Calculated properties

With PBEsol on HSE06 geometries, we obtain for Ca on Zr's site next to interstitial H in monoclinic ZrO2 in P21/c (charge 0, spin 1/2, about C1 symmetry, nucleus: Zr with 7 O at 2.09 to 2.17 Å, 2.09 Å from the atom with the most spin) (remark: this charge is never the stable one) a quadrupole coupling eQVzz/h of ⁹¹Zr of -35.8 MHz and a net spin on the atom (in its Voronoi cell) of -0.014 electrons.